First-principles data

1. ordered Sn₀.₁₈₇₅Si₀.₃₁₂₅Ge₀.₅ (space group I4̄, tetragonal), B substituting for Si (B(Si)) (site 2 of 3), 1 out of 10: DFT-PBEsol (remark: doubtful: it relaxed to a cell whose proportions differ from the given one's by over 8%) ΔE_sub 0.9 eV